Computed values

| Compound | Space group | Method | Remark | Energy of mixing from CdZnTe2 and CdZnSe2 in the R3m structure [meV/atom] |
|---|---|---|---|---|
| ordered Cd0.5Zn0.5Te0.5Se0.5 | R3m | r2SCAN | doubtful: it includes the strain energy of another functional's geometry | 60.68 |